Ti2Co3NiGe4 (space group C222)
functional: r²SCAN+rVV10
mean atomic volume: 14 Å³/atom